First-principles data

Nb4CN3 (Pm, no. 6) by r2SCAN → EPC constant λ 1.014, conduction-electron mean free path at 300 K 2.142 nm
Zr2TiSi6 (C222, no. 21) by r2SCAN → EPC constant λ 0.462, conduction-electron mean free path at 300 K 6.535 nm